With PBEsol ΔSCF on HSE06 geometries, we obtain for an O atom (bonded to 2 Si at 1.61 to 1.67 Å with an angle of 126°; 2.4 Å from the defect's centre; 0.8 Å into the amorphous Si3N4 from the interface) at a Si dangling bond (backed by two N and one O) with added Br (charge 0; 0.2 Å into the amorphous SiO2 from the interface) in a stack of SiO2 on Si3N4 (remark: atoms' shifts narrowly missed their lab check; one small model of the interface) an O 1s core-level shift relative to the same atom in the defect-free structure of 0.27 eV, an initial-state component of the O 1s CLS vs. the same atom in the defect-free cell of 0.33 eV and a screening part of the defect-induced O 1s core-level shift (same atom, with vs. without the defect) of -0.06 eV.
Calculations on an O atom (neighbours Ga at 1.75 Å (which has 4 O), Ga at 1.82 Å (3 O); 2.9 Å from the defect) at an O vacancy holding one H (charge -1; as H on metal; the missing O was bonded to 3 Ga; nearest metals Ga at 1.9 Å, Ga at 1.9 Å, Ga at 2.0 Å, Ga at 2.6 Å and Ga at 3.2 Å) in amorphous form of Ga2O3 with HSE06 ΔSCF on r²SCAN geometries (remark: not checked against measurements; a learned potential made the glass; metals trap two of the electrons; without the cell's charged background, about 0.2 eV higher per unit of positive charge) yield a ΔE_B(O 1s) with respect to the pristine-film O average of -0.89 eV.
With r²SCAN ΔSCF on r²SCAN+rVV10 geometries, we obtain for an O atom (bonded to O and 3 Zr of the surface) of adsorbed atomic O on hydroxylated monoclinic ZrO2 (-111) facet with 4.5 μ-OH groups per nm² (at a coverage of 0.75/nm²) (remark: not checked against measurements; a bond of the surface opens; less sure, as electrons probably drifted into a level that the hole pulls down) an O 1s BE shift from O with 2 bonded H neighbors in H2O vapor of -2.93 eV and a screening contribution to the O 1s binding energy shift with respect to O bound to 2 H atoms in gaseous H2O of -4.08 eV.
Calculations on the W–Y complex (W_{Hf}–Y_{Hf}) in monoclinic HfO2 (charge +1, atom: O with 1 W at 1.86 Å, 1 Hf at 2.20 Å and 1 Y at 2.37 Å, 1.9 Å from the defect) with PBEsol ΔSCF on r²SCAN geometries (remark: such values missed their lab check) yield an O 1s XPS chemical shift vs. the equivalent site in the defect-free crystal of 0.78 eV and an O 1s XPS chemical shift vs. the mean of all oxygen sites in the defect-free crystal of 0.55 eV.
Calculations on an O atom (bonded to 3 Al at 1.78 to 1.88 Å; 2.6 Å from the defect's centre; 5.4 Å into the amorphous Al2O3 from the interface) at an O vacancy (charge -2; 5.2 Å into the amorphous Al2O3 from the interface) in a stack of amorphous Al2O3 on amorphous SiO2 with HSE06 ΔSCF (remark: atoms' shifts narrowly missed their lab check; one small model of the interface) yield an O 1s core-level shift relative to the same atom in the defect-free structure of -0.96 eV.
Calculations on an O atom (of a hydroxyl; neighbours Ga at 1.85 Å (which has 4 O), In at 2.27 Å (6 O), In at 2.40 Å (6 O); H at 0.977 Å; 0.98 Å from the defect) at interstitial H (charge -1; as a hydroxyl; nearest metals Ga at 2.3 Å, In at 2.6 Å, In at 2.8 Å, Ga at 3.0 Å and In at 3.3 Å) in a-InGaO (In:Ga = 3:1) with HSE06 ΔSCF on r²SCAN geometries (remark: a learned potential made the glass; the structure isn't a minimum in HSE06; it may ionize in a larger cell; metals trap two of the electrons, and in HSE06 such forms are almost never as stable as charge +1; includes a lasting rearrangement of the glass; without the cell's charged background, about 0.2 eV higher per unit of positive charge) yield a ΔE_B(O 1s) with respect to the pristine-film O average of 1.90 eV.
With HSE06 ΔSCF, we obtain for an O atom (bonded to 3 Zr at 1.97 to 2.17 Å; 3.3 Å from the defect's centre; 1.5 Å into the amorphous ZrO2 from the interface) at an O vacancy (charge 0; 2.8 Å into the amorphous ZrO2 from the interface) in a stack of a-ZrO2/a-SiO2 stack (remark: atoms' shifts narrowly missed their lab check; one small model of the interface; includes a wider rearrangement of the stack; atoms move off their sites) an oxygen 1s binding energy minus its average over the interior of the amorphous ZrO2 lacking the defect of 0.06 eV.
Calculations on an O atom (in O3; bonded to O, and to Si of the surface) of reacted O3 (turned into CH3O3 (with CH3 from the slab, on Si)) on amorphous SiO2 with 2.1 OSiMe3 and 2.1 OH per nm² (coverage 0.69 per nm²) with HSE06 ΔSCF on r²SCAN+rVV10 geometries (remark: not checked against measurements; one small patch, and a learned potential made the glass; the surface is metastable, as it has a lower form; other products may be lower) yield a ΔBE(O 1s) vs. O bonded to O in O3(g) of -4.13 eV.
Calculations on an O atom (bonded to 1 H at 0.96 Å, 1 Ga at 2.07 Å, 1 In at 2.21 Å and 1 Zn at 2.29 Å; bonded to the added H; 0.9 Å into the amorphous InGaZnO4 from the interface) at an O vacancy with added H (charge +3; 0.4 Å into the amorphous InGaZnO4 from the interface) in a stack of a-Al2O3/a-InGaZnO4 stack with HSE06 ΔSCF (remark: atoms' shifts narrowly missed their lab check; one small model of the interface; includes a wider rearrangement of the stack; an unsure alignment; atoms move off their sites; the passivant doesn't stay bonded at the defect) yield an O 1s core-level shift relative to the same atom in the defect-free structure of 2.67 eV.
With PBEsol ΔSCF on HSE06 geometries, we obtain for an O atom (bonded to 2 Zn at 2.04 to 2.12 Å, 1 Hf at 2.06 Å and 1 In at 2.34 Å; 2.3 Å from the defect's centre; 1.0 Å into the amorphous InGaZn4O7 from the interface) at an O vacancy (charge 0; 0.6 Å into the amorphous InGaZn4O7 from the interface) in a stack of a-HfO2/a-InGaZn4O7 stack (remark: atoms' shifts narrowly missed their lab check; one small model of the interface) an O 1s core-level shift relative to the same atom in the defect-free structure of 0.33 eV, an initial-state component of the O 1s CLS vs. the same atom in the defect-free cell of 0.47 eV and a screening part of the defect-induced O 1s core-level shift (same atom, with vs. without the defect) of -0.14 eV.
Calculations on an O atom (neighbours Ga at 1.82 Å (which has 4 O), Zn at 1.97 Å (4 O), In at 2.19 Å (5 O)) in amorphous phase of In-Ga-Zn-O with 2:1:3 cation stoichiometry (quenched structure 4, no defects) with r²SCAN ΔSCF (remark: not checked against measurements; a learned potential made the glass) yield a ΔE_B(O 1s) with respect to the pristine-film O average of 0.04 eV.
Calculations on an O atom (neighbours Ga at 1.84 Å (which has 4 O), Zn at 1.94 Å (3 O), In at 2.19 Å (5 O), In at 2.50 Å (5 O); H at 2.25 Å; 2.25 Å from the defect) at an O vacancy holding one H (charge -1; as H on metal; the missing O was bonded to 2 In and 1 Zn; nearest metals In at 1.8 Å, In at 1.9 Å, Zn at 2.2 Å, Ga at 3.3 Å and Zn at 3.5 Å) in melt-quenched amorphous InGaZnO4 (quench rate 3 K/ps) with HSE06 ΔSCF on r²SCAN geometries (remark: not checked against measurements; a learned potential made the glass; it may ionize in a larger cell; metals trap two of the electrons, and in HSE06 such forms are almost never as stable as charge +1; without the cell's charged background, about 0.2 eV higher per unit of positive charge) yield a ΔE_B(O 1s) with respect to the pristine-film O average of -0.28 eV.